Calculated properties

* TbPdC2 (Amm2), on the lattice of TbNiC2: r2SCAN total magnetic moment per atom 1.49 μ_B/atom
* Ni4Pt4CoFe (P4mm, tetragonal): HSE06 total magnetic moment per atom 1.10 μ_B/atom